Task: estimate the HSE06-D3(BJ)//r²SCAN+rVV10 result for the reaction O-H* + BCl3 → O-BCl2* + HCl on amorphous Al2O3 with 7.2 OH per 100 Å² of surface (1.11 nm² of surface per supercell) (remark: not checked against measurements; one patch of a glass that a learned potential made; other bonds change too; the slab has a lower form).
Answer: energy change of reaction from isolated reactants to adsorbed products -1.75 eV, reaction energy between isolated reactants and isolated products -1.20 eV and desorption energy E_des of the gas-phase product 0.54 eV

Task: estimate the rev-vdW-DF2 result for the (301) surface of Pt2Si (I4/mmm) (outer planes as cut: Pt/Si/Pt/Pt at depths of 0.0/0.3/0.6/1.3 Å, axes: 4.0 × 4.0 × 6.0 Å) (remark: not checked against measurements).
Answer: surface formation energy 1.72 J m⁻²